First-principles data

Crystal	Symmetry	Method	Volume [Å³ per atom]
In5GaP6	P31m	PET-OMAD-S (machine-learned potential)	24.5